Computed values

Crystal, System, Method, Remark, Core-level Hf 4f7/2 binding-energy shift (relative to the substrate's own line) [eV]
amorphous HfO2 with 6.7 OH per nm², "surface Hf atom (bonded to 6 O, and to Cl of the adsorbate; 3.3 Å below the adsorbate-free surface's top heavy atom) beside intact adsorbed GaCl3, coverage 0.84 per nm²", PBEsol ΔSCF on r2SCAN+rVV10 geometries, "its lab check passed, but had no case like this; one small patch, and a learned potential made the glass; a bond of the surface opens; less sure for a transition metal in a compound", 0.28